The (010) face of Al3CoNi2 (P21/m) (slab thickness = 6.0 Å) was studied in PET-OMat-S (machine-learned potential), where its surface energy γ equals 1.66 J m-2. Within PET-OMat-S (machine-learned potential), the (010) face of Hf2N5W2 (C2/m) (slab thickness = 6.4 Å) is found to have a surface energy γ of 1.05 J m-2. Within GGA-PBE, the (010) face of ordered Cd0.75Zn0.25S0.5Se0.5 (Cm) (slab thickness = 6.3 Å) is found to have a surface energy γ of 0.32 J m-2. The (11-20) surface of InGaNAs (P3m1) (5.7 Å film) was studied in PBE+D3(BJ) (remark: doubtful: it includes the strain energy of another functional's geometry), where its surface energy γ equals 0.82 J m-2. Within DFT-LDA, the (001) face of cobalt monoboride (CoB) (Pnma) (slab thickness = 5.8 Å) is found to have a surface energy γ of 3.76 J m-2. The (0001) surface of Mg3Sn (P63/mmc) (7.8 Å film) was studied in GGA-PBEsol, where its surface energy γ equals 0.57 J m-2. Within PET-MAD-S 1.6 (machine-learned potential), the (11-20) face of CTaW (P3m1) (slab thickness = 4.6 Å) is found to have a surface energy γ of 3.70 J m-2. The (11-20) face of WC-type niobium mononitride (slab thickness = 5.9 Å) was studied in GGA-PBE (remark: doubtful: it includes the strain energy of another functional's geometry), where its surface energy γ equals 3.00 J m-2. Within r²SCAN, the (010) face of Al3AsP2 (Imm2) (slab thickness = 17.6 Å) is found to have a surface energy γ of 1.04 J m-2. Within GGA-PBE, the (0001) face of trigonal tellurium (P3121) (slab thickness = 6.0 Å) is found to have a surface energy γ of 0.19 J m-2. The (100) surface of Ag3Cl2Br (Immm) (4.0 Å film) was studied in PET-MAD-S 1.6+D3(BJ) (machine-learned potential), where its surface energy γ equals 0.33 J m-2. The (110) face of tetragonal molybdenum disilicide (slab thickness = 9.1 Å) was studied in GGA-PBE, where its surface energy γ equals 2.14 J m-2. The (001) surface of rutile-type PdF2 (P42/mnm) (6.9 Å film) was studied in GGA-PBEsol, where its surface energy γ equals 0.61 J m-2. Within SevenNet-0 (machine-learned potential), the (0001) face of CrSi2-type tantalum digermanide (slab thickness = 4.5 Å) is found to have a surface energy γ of 1.09 J m-2. Within GGA-PBEsol, the (10-10) surface of ZrN (P63/mmc) (5.5 Å film) (remark: doubtful: it includes the strain energy of another functional's geometry) is found to have a surface energy γ of 1.65 J m-2. The (100) surface of AgIn (C2/m) (7.2 Å film) was studied in WC (remark: doubtful: it includes the strain energy of another functional's geometry), where its surface energy γ equals 0.75 J m-2.